With transition-state theory on optB88-vdW//r²SCAN+rVV10 (no better than guessing on published processes), we obtain for the initial uptake of bis(cyclopentadienyl)dimethylhafnium after the inhibitor 3-hexyne (100 Pa; a layer with a one-molecule gap in each cell wherever it stays) on bare W(110) versus amorphous SiO2 with 4.1 OH per nm² (precursor at 10 Pa) (remark: r2SCAN+rVV10 missed its lab check on sticking probabilities; first steps on ideal surfaces, not a film's selectivity; one patch of a glass that a learned potential made; the slab has a lower form; this approach missed its lab check on selectivity; uptake on W(110) is rough) a log10 of the uptake rate ratio of W(110) to SiO₂ at 150 °C of -33.5 and a log10 of the uptake rate ratio of W(110) to SiO₂ at 250 °C of -28.6.